{"formula": "wet-etch step in which HF in water breaks the Si-Ge bond of the SiGe cluster model Si(GeH3)2(OH)-GeH3", "case": "associative pathway, 3 additional explicit waters, etchant concentration 1 mol/L", "xc": "ωB97M-V/SMD//B3LYP-D4", "remark": "this method missed its lab check; ωB97M-V's barriers for Ge and SiGe are far above those from measured etch rates", "gas-phase electronic energy component of the Gibbs free energy of activation at 25 °C [kJ mol⁻¹]": 60.1, "solvation part of ΔG_act (continuum model, T = 25 °C) [kJ mol⁻¹]": -45.4, "ZPE contribution to ΔG‡ at 25 °C [kJ mol⁻¹]": 5.1, "thermal enthalpy correction to ΔG‡ (excluding ZPE) at 25 °C [kJ mol⁻¹]": -0.1, "−TΔS‡ at 25 °C [kJ mol⁻¹]": 52.1}
{"formula": "gallium arsenide (GaAs)", "sg": "F-43m", "case": "manganese on the gallium sublattice at the As-core 30° Shockley partial dislocation, Burgers vector 1/6⟨112⟩, line along ⟨110⟩, glide plane (111), core structure: glide set, with its core atoms paired along the line, one defect per 16.0 Å of line", "xc": "DFT-r2SCAN", "remark": "not checked against measurements", "ε(0/-1) − E_VBM in the bulk [eV]": 0.11}
{"formula": "interstitial H near the interface of GeO2 on Ge(001)", "case": "3.7 Å into the amorphous GeO2 from interface 1, bonded to 1 O at charge +1, bonded to 1 O at charge -1", "xc": "DFT-r2SCAN", "remark": "one site in one model; one charge is only metastable; the H stays a proton, with its electrons on the stack's own atoms; the same calculation in HSE06 missed its lab check", "Et − Ev (+1/0), Ge [eV]": 0.34, "Et − Ev (0/-1), Ge [eV]": 0.50}
{"formula": "SiICH2CHCH2 dissociation into CH2CHCH2 and SiI on the Ni-terminated (100) surface of δ-Ni2Si (lattice axes b < a < c)", "xc": "harmonic transition-state theory on r2SCAN+rVV10//rev-vdW-DF2", "remark": "the same calculation in rev-vdW-DF2 missed its lab check on barriers; the saddle has no imaginary mode on a rigid slab; an earlier saddle may be higher", "log10(kf/s⁻¹) at 200 °C": 4.2, "log10(kf/s⁻¹) at 300 °C": 5.8, "log10(kf/s⁻¹) at 400 °C": 6.9}